r²SCAN+D3(BJ) predicts that Pt2Se3S (P2/m) has an enthalpy of mixing ΔH_mix from the R-3m end members PtS2 and PtSe2 of 4.564 meV/atom.
HSE gives the (010) surface of monoclinic double perovskite Sr2ScNbO6 (5.7-Å-thick slab) an average nearest-neighbor distance of 2.000 angstrom, a separation of the film's two opposite outermost atomic planes of 4.780 angstrom and a shortest interatomic distance d_min of 1.837 angstrom.
r²SCAN gives the (100) surface of CaMnRuSi2 (I-4m2, No. 119) (7.9-Å-thick slab) a magnetic moment of 0.68 Bohr magnetons per atom.
HSE predicts that Au6In5Bi (R32) has an average volume per atom of 23.0 A^3/atom.
optB88-vdW predicts that Na substituting for Ag in Ag3SO4F (P-43m) (1 in 12) (remark: doubtful: it includes the strain energy of another functional's geometry) has a ΔE_sub of -3.47 eV.
HSE gives a (010) film of ScZrZn3 (about 13 Å thick (on the ordered crystal's own axes)) a calculated bandgap of 0.00 eV.
PET-OMat-S (machine-learned potential) predicts that Ca2Cu8Sb3As (Amm2) has a polycrystalline shear wave velocity of 1.759 km/s and a θD from the mean sound velocity of 226.1 K.
HISS gives the (001) surface of La8Al2Ge (C2/m, No. 12) (6.7-Å-thick slab) a density of states within about 0.2 eV of the Fermi energy of 0.836 states/eV per atom.
GGA-PBEsol gives the (11-20) surface of TaWMo2P4 (P3m1, No. 156) (4.8-Å-thick slab) a surface energy of 2.51 J m⁻².
PET-OMAD-S (machine-learned potential) gives the (100) surface of In2AlPAs2 (I-4m2) (4.2 Å film) a surface energy of 0.57 J m⁻².
r²SCAN+SOC gives the neutral Au vacancy (VAu) in AuNiSb (F-43m, No. 216) (24-site supercell, all Δμ = 0 relative to the elemental phases) a ΔEf of 0.53 eV.
r²SCAN predicts that ThRh4B4 (P42/nmc, No. 137) has a density of states within about 0.4 eV of the Fermi energy of 0.389 states/eV per atom.
GGA-PBEsol gives a neutral O interstitial defect (O_i) in Co8Pt (I4/mmm, No. 139) (Co-rich case, periodic cell with 27 atoms) a ΔEf of -0.20 eV.
GGA-PBEsol gives Hf3Sc3Ru4Ni2 (I4/mmm) a density of states within about 0.4 eV of the Fermi energy of 0.471 states/eV per atom, an isotropic shear modulus μ (Hill approximation) of 79.22 GPa, a Hill-averaged Young's modulus of 205.6 GPa, an ω_max(Γ) of the simulation cell of 291.0 cm-1, an enthalpy of mixing ΔH_mix from the P4/mmm end members Sc3Ru2Ni and Hf3Ru2Ni of -43.35 meV/atom and a VRH Poisson's ratio of 0.297.
GGA-PBEsol gives the (010) surface of WSi3C4 (Cm, No. 8) (6.2-Å-thick slab) an E_vac − E_VBM of 4.72 eV.
r²SCAN predicts that N substituting for C (next to 6 Zr) in HfZr3C2 (P-3m1) (1 in 12) (remark: doubtful: the average over energy may be far from the value at the Fermi level itself, and can even change the other way) has a density of states within about 0.4 eV of the Fermi energy of 0.712 states/eV per atom.
HSE gives the (010) surface of Cs2CaCd2S4 (C2/m) (8.4 Å film) an average nearest-neighbor distance of 2.690 angstrom, a separation of the film's two opposite outermost atomic planes of 6.628 angstrom and a shortest interatomic distance d_min of 2.345 angstrom.
HSE gives a neutral F interstitial in LiVF4 (Cmmm) (24-atom cell) a net magnetic moment of the simulation cell (spin only) of 7 μ_B and a largest on-site spin moment of 1.804 μ_B.
r²SCAN gives InPb2I5 (Fmmm) a calculated widest band gap in the vicinity of the Fermi level of 2.106 eV and a calculated E_LUMO − E_HOMO of 2.106 eV.
HISS predicts that an ultrathin sheet of AgHS (Aem2, No. 39) (4-layer stack) has an electron affinity χ of 3.31 eV.
r²SCAN gives Sr on the Ac site (SrAc) in NaLi2AcP2 (P-3m1, No. 164) (11.1% Sr doping) a lattice parameter a of 4.403 angstrom, a c-axis lattice parameter of 7.248 angstrom, a mean dopant–neighbour distance over the 6 closest atoms of 3.200 angstrom and a per-atom volume change ΔV/V0 of -0.206 %.
HSE predicts that SrPd2As4 (I4/mmm) has a calculated bandgap of 0.00 eV.
r²SCAN predicts that the (100) surface of indium bismuthide (I4/m, No. 87) (12.0-Å-thick slab) has a density of states within about 0.2 eV of the Fermi energy of 0.546 states/eV per atom.
HSE predicts that Na on the Ta site (NaTa) in WC-type tantalum nitride (substituted fraction x = 1/18) has a ΔE_sub of 4.71 eV.
r²SCAN gives Pt substituting for Ir in TiIrCuAl (F-43m) (1 in 8) a ΔE_sub of -0.25 eV.
HLE17 gives a sheet of PtSe2Br2 (C2/m) (2 layers) an electron affinity χ of 7.01 eV.
BLYP gives Cd substituting for Mg (next to 4 Pt and 4 Rh) in Mg3RhPt2 (P-3m1) (1 in 24) a density of states within about 0.4 eV of the Fermi energy of 0.237 states/eV per atom.
SCAN predicts that Si substituting for Ge in ZrRh3Ge2 (P63/mmc) (1 in 12) has a density of states within about 0.4 eV of the Fermi energy of 0.303 states/eV per atom.
GGA-PBEsol predicts that the (10-10) surface of Mn5Rh (P-62m) (11.3 Å film) (remark: doubtful: the cells may be in different spin or electronic states, so their differences needn't come from the stated change) has a density of states within about 0.2 eV of the Fermi energy of 1.344 states/eV per atom.
BEEF-vdW gives an ultrathin sheet of VSnS4 (Pmn21, No. 31) (2-layer stack) a magnetic moment of 0.16 Bohr magnetons per atom.
r²SCAN+D3(BJ) gives Hf3TaS2Te5Se (Pm) an average bond length from Se to its 3 closest atoms of 2.625 angstrom and an average bond length from Te to its 3 closest atoms of 2.852 angstrom.
GGA-PBEsol gives the (11-20) surface of ordered Cs1.5Rb1.5Bi (P3m1, No. 156) (12.9-Å-thick slab) an electron affinity χ of 2.20 eV.